Calculated properties

Q: What does r²SCAN+rVV10 give for C22H36N2O8S2 (P-1, No. 2)?
A: The effective hole mass along a direction tilted 21° from the normal to the b–c plane is 7.5 m_e and the hole effective mass mh* at 19° from [010] is 12 m_e.

Q: What does r²SCAN shifted to the HSE06 gap give for pyrochlore Pu2Zr2O7?
A: The coefficient of direct absorption for 589 nm light is 0.00 per μm and the maximum theoretical PV efficiency for a 0.5-micrometer-thick absorber (direct absorption only) is 11.5 %.